First-principles data

formula & symmetry & system & functional & remark & result \\
\hline
BaIn$_4$ & - & slab model of the (100) surface, ~7 Å thick, outermost In replaced by Li & GGA-PBEsol & doubtful & density of states within about 0.2 eV of the Fermi level 0.682 states/eV per atom \\
magnesite (MgCO3) & R-3c & Co substituting for Mg, 1 in 8 & r²SCAN & - & lattice constant a 4.638 Å; lattice constant c 14.87 Å; mean distance from the doped site to its 6 nearest neighbours 2.105 Å; change in volume per atom 0.044 % \\